With rev-vdW-DF2//r2SCAN+rVV10, we obtain for the reaction Cl(g) → Cl(surface) on Ge(111)-Cl surface with 9.6 nm⁻² of additional adsorbed Cl on top of one Cl per top Ge atom (1.25 nm² surface cell) (remark: r2SCAN+rVV10 missed its lab check on metals; a rebuilt layer, which a real surface needn't reach) an average ΔE of reaction over the coverage range from zero to the present coverage of -2.52 eV.